DFT results

Mn2Ru3Al in Cmmm by DFT (r2SCAN) => largest sphere-integrated spin magnetic moment 3.34 Bohr magnetons
Ba2BiOsO6 in No. 148 by DFT (r2SCAN) => mh (∥ ab) 2.1 m0, hole effective mass along the c axis 2.0 m0